Computed values

We ran r2SCAN on BaSr(SeO4)2 (R-3) and found that its bulk modulus divided by modulus of rigidity is 2.32, its longitudinal sound velocity vL is 3.99 km s⁻¹, its S-wave velocity VS is 2.09 km s⁻¹, its Debye sound velocity vD is 2.33 km s⁻¹, its Debye characteristic temperature is 277 K and its κL,min is 0.72 W m-1 K-1.
When MnFe7(PO4)8 (Pm, no. 6) is calculated with r2SCAN+U, the bulk modulus divided by modulus of rigidity is 1.15, the longitudinal sound velocity vL is 5.96 km s⁻¹, the S-wave velocity VS is 3.78 km s⁻¹, the Debye sound velocity vD is 4.16 km s⁻¹, the Debye characteristic temperature is 549 K and the κL,min is 1.5 W m-1 K-1.